Computed values

At the HSE06 level, ZnBa2SeO6 (Fm-3m) (-1.2% uniaxial deformation along [001]) shows a volume of 12.6 Å³/atom.

At the r²SCAN+rVV10 level, W3Se2Te4 (P-6m2) (under biaxial strain of +1% in the (0001) plane) shows an elastic strain energy of 2.636 meV per atom and an average in-plane stress (tensile positive) of 1.727 GPa.

According to MACE-MPA-0 (machine-learned potential), V2Cr3Ru (R-3m) has a formation energy of 0.05 eV/atom.

At the HSE06 level, MoTaSnS6 (P3m1) (under an applied pressure of 3 GPa) shows a DOS near EF (about ±0.2 eV) of 0.207 states/eV per atom.